Simulation summary

DFT (PBE) predicts that the (110) surface of MgPb4SnS6 (P2/m) (3.6 Å film) has a surface energy γ of 0.38 J m-2.
MACE-MPA-0 (machine-learned potential) gives the (110) surface of half-Heusler LiInSn (F-43m) (7.1 Å film) a surface energy γ of 0.43 J m-2.
PET-OMat-S (machine-learned potential) predicts that a (100)-oriented surface of orthorhombic GeSi2C2Sn (Imm2, No. 44) (slab thickness = 9.3 Å) has a surface energy γ of 1.45 J m-2.
PET-OMat-S (machine-learned potential) predicts that the (001) surface of B20 RhGe (P213) (9.7 Å film) has a surface energy γ of 1.11 J m-2.
PET-OMat-S (machine-learned potential) gives a (001)-oriented surface of cubic europium monotelluride (EuTe) (Fm-3m, No. 225) (slab thickness = 15.9 Å) a surface energy γ of 0.30 J m-2.
revPBE+D3(BJ) predicts that a (100)-oriented surface of orthorhombic Al4GaP5 (Imm2, No. 44) (slab thickness = 5.8 Å) (remark: doubtful: it includes the strain energy of another functional's geometry) has a surface energy γ of 1.32 J m-2.
BLYP predicts that a (11-20)-oriented surface of rhombohedral Pb2SeTe (R-3m, No. 166) (slab thickness = 8.8 Å) has a surface energy γ of 0.15 J m-2.
revPBE predicts that the (110) surface of B2 YAu (Pm-3m) (12.7 Å film) (remark: doubtful: it includes the strain energy of another functional's geometry) has a surface energy γ of 0.95 J m-2.
DFT (PBEsol) predicts that a (010)-oriented surface of M'-yttrium orthotantalate (P2/c, No. 13) (slab thickness = 10.8 Å) has a surface energy γ of 0.74 J m-2.
DFT (PBEsol) gives a (001)-oriented surface of orthorhombic FeCo (Imma, No. 74) (slab thickness = 4.0 Å) a surface energy γ of 2.54 J m-2.
PET-OMat-S (machine-learned potential) gives a (11-20)-oriented surface of trigonal Sn2AuPd (P-3m1, No. 164) (slab thickness = 8.3 Å) a surface energy γ of 0.64 J m-2.
DFT (PBE) gives a (111)-oriented surface of vacancy-ordered double perovskite cesium hexachlorostannate(IV) (Fm-3m, No. 225) (slab thickness = 6.2 Å) a surface energy γ of 0.06 J m-2.
MACE-MPA-0 (machine-learned potential) predicts that a (100)-oriented surface of orthorhombic NbTaP2 (Imm2, No. 44) (slab thickness = 5.0 Å) has a surface energy γ of 1.99 J m-2.
PW91 gives a (100)-oriented surface of tetragonal lutetium nickel borocarbide (LuNi2B2C) (I4/mmm, No. 139) (slab thickness = 5.1 Å) (remark: doubtful: it includes the strain energy of another functional's geometry) a surface energy γ of 2.23 J m-2.
PET-MAD-S 1.6 (machine-learned potential) gives the (11-20) surface of gamma-MoC (P-6m2) (8.7 Å film) a surface energy γ of 3.48 J m-2.
DFT (PBE) gives a (11-20)-oriented surface of trigonal AlGaInP3 (P3m1, No. 156) (slab thickness = 6.0 Å) a surface energy γ of 0.73 J m-2.
DFT (r2SCAN) predicts that a (110)-oriented surface of cubic nickel disilicide (NiSi2) (Fm-3m, No. 225) (slab thickness = 3.8 Å) (remark: doubtful: it includes the strain energy of another functional's geometry) has a surface energy γ of 1.39 J m-2.
DFT (PBE) predicts that a (110)-oriented surface of tetragonal lithium metagallate (LiGaO2) (P4/mmm, No. 123) (slab thickness = 6.4 Å) has a surface energy γ of 0.41 J m-2.
DFT (PBEsol) predicts that a (010)-oriented surface of orthorhombic Zr3Hf2N5 (Immm, No. 71) (slab thickness = 4.5 Å) has a surface energy γ of 1.68 J m-2.
DFT (PBEsol) predicts that the (001) surface of TiIrSi2 (P21/m) (12.0 Å film) has a surface energy γ of 2.11 J m-2.
SevenNet-0 (machine-learned potential) predicts that a (11-20)-oriented surface of hexagonal TiZrN2 (P-6m2, No. 187) (slab thickness = 7.6 Å) has a surface energy γ of 2.08 J m-2.
DFT (PBE) predicts that a (110)-oriented surface of tetragonal WGeSi (I4mm, No. 107) (slab thickness = 4.6 Å) has a surface energy γ of 1.87 J m-2.
PET-OMat-S (machine-learned potential) gives the (110) surface of CoNiAl2 (P4/mmm) (6.0 Å film) a surface energy γ of 1.77 J m-2.
DFT (r2SCAN) gives a (010)-oriented surface of monoclinic Nb2TaN3 (Cm, No. 8) (slab thickness = 5.9 Å) (remark: doubtful: it includes the strain energy of another functional's geometry) a surface energy γ of 3.23 J m-2.
vdW-DF2 predicts that a (11-20)-oriented surface of rhombohedral lithium metaniobate (R3c, No. 161) (slab thickness = 10.4 Å) (remark: doubtful: it includes the strain energy of another functional's geometry) has a surface energy γ of 1.06 J m-2.
DFT (PBEsol) predicts that a (11-20)-oriented surface of hexagonal AgLiF2 (P6_3/mmc, No. 194) (slab thickness = 7.3 Å) has a surface energy γ of 0.56 J m-2.
DFT-LDA gives a (0001)-oriented surface of δ-Al3Ni2 (P-3m1, No. 164) (slab thickness = 14.8 Å) a surface energy γ of 1.91 J m-2.
r2SCAN+rVV10 predicts that a (010)-oriented surface of orthorhombic WNbSi4 (Cmmm, No. 65) (slab thickness = 16.1 Å) (remark: doubtful: it includes the strain energy of another functional's geometry) has a surface energy γ of 2.44 J m-2.
MACE-MPA-0 (machine-learned potential) gives a (100)-oriented surface of Cu3Ti-type SnCu3 (slab thickness = 8.5 Å) a surface energy γ of 0.80 J m-2.
r2SCAN+D3(BJ) gives a (11-20)-oriented surface of hexagonal Sb2InP3 (P-6m2, No. 187) (slab thickness = 9.2 Å) (remark: doubtful: it includes the strain energy of another functional's geometry) a surface energy γ of 0.40 J m-2.
DFT (PBEsol) gives the (100) surface of TiSiGe (C2/m) (6.9 Å film) a surface energy γ of 1.61 J m-2.
DFT (r2SCAN) gives the (11-20) surface of Ag2Cu2Al (R3m) (5.6 Å film) (remark: doubtful: it includes the strain energy of another functional's geometry) a surface energy γ of 1.15 J m-2.